Computed values

[r2SCAN+U] Ba2NpMoO6 in I4/m: density = 7.67 g/cm³, energy above competing phases = -4 meV/atom
[DFT-r2SCAN] CsPbLaF6 in #44: density = 5.79 g/cm³, energy above competing phases = 46 meV/atom, cohesive energy = 4.88 eV/atom
[DFT-r2SCAN] Fe2Co3Al in #164: density = 7.66 g/cm³, energy above competing phases = -2 meV/atom, cohesive energy = 4.86 eV/atom, states at Fermi level = 0.15 per eV per atom
[DFT-r2SCAN] Ti7Ge3O20 in #65: density = 4.78 g/cm³, energy above competing phases = 33 meV/atom, cohesive energy = 6.20 eV/atom